{"formula": "CsTaB₂O₆", "sg": "Cc, No. 9", "case": "gap: HSE06, wavelength: 589, thickness: 500", "xc": "r2SCAN+rVV10 with independent particles and HSE06's gap", "IPA optical dielectric constant": 3.17}